{"compound": "O vacancy near the amorphous Al₂O₃/amorphous SiO₂ interface", "system": "0.5 Å deep in the a-SiO₂ layer measured from interface 1, bonded to 1 Al and 1 Si", "method": "TASK", "remark": "one site in one model; the same calculation in HSE06 missed its lab check", "Fermi level above the amorphous Al₂O₃ VBM at which charge states +2 and 0 have equal formation energy [eV]": 1.30}